First-principles data

β-Sn symmetric tilt GB (rotation axis [1-10], GB plane (552))
functional: r2SCAN
remark: not checked against measurements; r2SCAN puts another bulk phase lower; the work of separation may be too high; may depend on the cell's size; the boundary is a wide layer
work of separation (W_sep): 0.82 J m⁻²

fcc Al Σ29(730)/[001] symmetric tilt boundary
functional: r2SCAN
remark: not checked against measurements
work of separation (W_sep): 1.63 J m⁻²

Σ3 (112)[1-10] symmetric tilt grain boundary in bcc Nb
functional: r2SCAN
remark: not checked against measurements
work of separation (W_sep): 4.81 J m⁻²

Σ25(534)[11-2] symmetric tilt boundary in an fcc Cu bicrystal
functional: PBEsol
remark: not checked against measurements
work of separation (W_sep): 2.76 J m⁻²

Σ29 (423)[11-2] symmetric tilt grain boundary in CsCl-type NiAl
functional: r2SCAN
remark: not checked against measurements
work of separation (W_sep): 3.08 J m⁻²

Σ3 (112)[1-10] symmetric tilt grain boundary in bcc W
functional: PBEsol
remark: not checked against measurements
work of separation (W_sep): 6.84 J m⁻²

junction of (110)-oriented bcc tungsten and (111)-oriented fcc copper with 7 atoms of chlorine per nm² between them, stack given from the bottom upwards, 14:18 matched surface cells, coherency strain up to 1.3%, azimuthal misorientation 6° between successive crystals' close-packed rows
functional: PBEsol
remark: the same calculation in r2SCAN missed its lab check; an idealized interface; the parted faces rebuild
W_sep (weakest cleavage plane): 1.18 J m⁻²

hcp Hf (10-14)[1-210] symmetric tilt grain boundary
functional: r2SCAN
remark: not checked against measurements; may depend on the cell's size
work of separation (W_sep): 3.29 J m⁻²

Σ33 [1-10](441) symmetric tilt boundary in IrAl (CsCl structure)
functional: PBEsol
remark: not checked against measurements
work of separation (W_sep): 3.25 J m⁻²

(112)[1-10] symmetric tilt grain boundary in WSi2 with the C11b structure
functional: RPBE
remark: not checked against measurements
work of separation (W_sep): 2.89 J m⁻²

(012) twin boundary in C54-structured TiSi2, with a the shortest axis and c the longest
functional: RPBE
remark: not checked against measurements
work of separation (W_sep): 2.37 J m⁻²

Σ5 (001) twist grain boundary in diamond-cubic C
functional: PBEsol
remark: not checked against measurements
work of separation (W_sep): 8.17 J m⁻²

Σ57 (227)[1-10] symmetric tilt grain boundary in fcc Ir
functional: r2SCAN
remark: not checked against measurements; the cut leaves faces that lie above the crystal's plain ones
work of separation (W_sep): 5.16 J m⁻²

the (21-34) twin boundary in hcp Os
functional: r2SCAN
remark: not checked against measurements
work of separation (W_sep): 5.66 J m⁻²

Σ83 (992)[1-10] symmetric tilt grain boundary in bcc Mo
functional: RPBE
remark: not checked against measurements
work of separation (W_sep): 3.89 J m⁻²

Σ5 (001) twist grain boundary in rock-salt TiC
functional: PBEsol
remark: not checked against measurements
work of separation (W_sep): 2.13 J m⁻²

bcc Mo(110) / 29 O atoms per nm² / hcp Ru(0001) junction, stack given from the bottom upwards, 14:15 matched surface cells, coherency strain up to 1.4%, azimuthal misorientation 11° between successive crystals' close-packed rows
functional: PBEsol
remark: the same calculation in r2SCAN missed its lab check; an idealized interface; the parted faces rebuild; a lower structure may exist
W_sep (weakest cleavage plane): 0.64 J m⁻²

the (001) twin boundary in monoclinic HfO2
functional: HSE06
remark: not checked against measurements; may depend on the cell's size
work of separation (W_sep): 2.71 J m⁻²

hcp Ru (40-43)[1-210] symmetric tilt grain boundary
functional: RPBE
remark: not checked against measurements
work of separation (W_sep): 4.03 J m⁻²

the (33-61) twin boundary in WC-type MoP
functional: PBEsol
remark: not checked against measurements
work of separation (W_sep): 3.54 J m⁻²

symmetric [010] tilt grain boundary on the (102) plane in rutile SnO2
functional: PBEsol
remark: not checked against measurements
work of separation (W_sep): 2.33 J m⁻²

D022 Al3Nb(112) / 7.3 O atoms per nm² / D022 Al3Nb(112) junction, bottom-to-top order, close-packed directions parallel, both leads aligned
functional: PBEsol
remark: the same calculation in r2SCAN missed its lab check; an idealized interface
W_sep (weakest cleavage plane): 2.00 J m⁻²

Σ = 17 symmetrical [1-10] tilt boundary on the (334) plane in f.c.c. silver
functional: PBEsol
remark: not checked against measurements; a lower structure may exist; the cut leaves faces that lie above the crystal's plain ones; may depend on the cell's size
work of separation (W_sep): 1.91 J m⁻²

the Σ11 (332)[1-10] symmetric tilt grain boundary in CsCl-type RhAl
functional: r2SCAN
remark: not checked against measurements
work of separation (W_sep): 3.29 J m⁻²

hcp Re (30-34)[1-210] symmetric tilt grain boundary
functional: r2SCAN
remark: not checked against measurements; the work of separation may be too high; may not be converged; may depend on the cell's size
work of separation (W_sep): 5.88 J m⁻²

Σ9 (771)/(-5-57)[1-10] asymmetric tilt grain boundary in diamond-cubic Si
functional: r2SCAN
remark: not checked against measurements; a lower structure may exist; may depend on the cell's size
work of separation (W_sep): 2.75 J m⁻²

Rh/Si/Rh sandwich with fcc (111) leads and an Si coverage of 3.6 atoms/nm², bottom-to-top order, close-packed directions parallel, both leads aligned
functional: RPBE
remark: the same calculation in r2SCAN missed its lab check; an idealized interface; a lower structure may exist
W_sep (weakest cleavage plane): 3.36 J m⁻²

Σ49 (853)[-111] symmetric tilt grain boundary in bcc Ta
functional: PBEsol
remark: not checked against measurements
work of separation (W_sep): 4.66 J m⁻²

WC-type WC (21-34) twin boundary
functional: PBEsol
remark: not checked against measurements; may not be converged
work of separation (W_sep): 5.20 J m⁻²

Σ37 (610)[001] symmetric tilt grain boundary in rock-salt MgO
functional: PBEsol
remark: not checked against measurements
work of separation (W_sep): 0.97 J m⁻²

the Σ3 (111)[1-10] symmetric tilt grain boundary in fluorite CoSi2
functional: r2SCAN
remark: not checked against measurements; may include another fault beside the boundary; a lower structure may exist; the cut leaves faces that lie above the crystal's plain ones
work of separation (W_sep): 3.12 J m⁻²

the Σ3 (11-1)/(-1-15)[1-10] asymmetric tilt grain boundary in rock-salt HfN
functional: PBEsol
remark: not checked against measurements
work of separation (W_sep): 2.94 J m⁻²